Within r2SCAN, hexagonal LaNiSb(11-20) in P6_3/mmc (6.5 Å thin film) is found to have a CBM depth below vacuum of 3.45 eV.
double perovskite cesium sodium lanthanum chloride was studied in PBEsol, where its orientationally averaged electronic relative permittivity ε_r,∞ equals 2.799, its directionally averaged long-wavelength refractive index equals 1.673 and its birefringence (n_e − n_o) equals 0.000.
The (311) surface of L12 Pt3Ag in Pm-3m (3.6 Å film) was studied in HSEsol, where its theoretical bandgap equals 0.00 eV.
Zr substituting for Nb in NbFeNi2 in I4/mmm (1 in 9) was studied in r2SCAN+rVV10 (remark: doubtful: it includes the strain energy of another functional's geometry), where its substitution energy E_sub equals -0.29 eV.
Within r2SCAN+D3(BJ), a neutral Zr vacancy (next to 6 S) in Zr2Pt3S5Se5 in P3m1 (45-atom cell, from the pure elements) is found to have a formation enthalpy of 9.60 eV.
A (001) film of Se4Zr3 (~12 Å thick, outermost Se replaced by S) was studied in LDA, where its electronic density of states near the Fermi level (within about 0.2 eV) equals 0.408 states/eV per atom.
Within r2SCAN, the (100) surface of ZrTa2C in Cmmm (4.8 Å film) is found to have a surface energy σ of 2.28 J/m².
Within PET-OMat-S (machine-learned potential), v_Zr^0 (site 1 of 3) in rhombohedral S3Zr2 in R-3 (Zr-rich case, periodic cell with 40 atoms) is found to have a formation enthalpy of 1.99 eV.
Within rev-vdW-DF2, CuPSe in Pnma is found to have an electronic density of states near the Fermi level (within about 0.4 eV) of 0.201 states/eV per atom.
Within HISS, cubic AlMgNi2 in Fm-3m is found to have an electronic density of states near the Fermi level (within about 0.2 eV) of 0.365 states/eV per atom and a ⟨v_F⟩ of 8.943 10⁵ m/s.
Within r2SCAN+D3(BJ)-ATM, a neutral Te vacancy (site 1 of 7) in Hg2Zn5Te7 in R3m (42-atom cell, from the pure elements) (remark: doubtful: it includes the strain energy of another functional's geometry) is found to have a formation enthalpy of 2.10 eV.
tetragonal HfInPd2(1 1 0) in P4/mmm (7.1 Å thin film) was studied in PBEsol, where its electronic density of states near the Fermi level (within about 0.2 eV) equals 0.638 states/eV per atom.
V_Si^0 in tetragonal MnNa2Se4Si in P-4 (calculated in a cell of 32 atoms) was studied in r2SCAN+rVV10, where its theoretical largest eigenvalue gap in the neighborhood of the Fermi level equals 1.392 eV and its theoretical energy gap between occupied and unoccupied states equals 0.259 eV.
tetragonal Cl5Cs2GeI in I4mm was studied in PET-OMat-S (machine-learned potential), where its VRH shear modulus G equals 4.44 GPa, its isotropic Young's modulus in the Voigt–Reuss–Hill (VRH) scheme equals 11.29 GPa, its single-crystal elastic constant C11 equals 16.49 GPa, its single-crystal elastic constant C12 equals 4.48 GPa, its single-crystal elastic constant C13 equals 5.60 GPa and its single-crystal elastic constant C33 equals 10.71 GPa.
V_Al^0 in triclinic Al2GaY8 in P-1 (33-atom supercell, referenced to the pure elements) was studied in r2SCAN, where its formation enthalpy equals 2.01 eV.
Within vdW-DF-cx, orthorhombic Pd4Te(0 1 0) in Fdd2 (6.6 Å thin film) is found to have an electronic density of states near the Fermi level (within about 0.2 eV) of 0.775 states/eV per atom.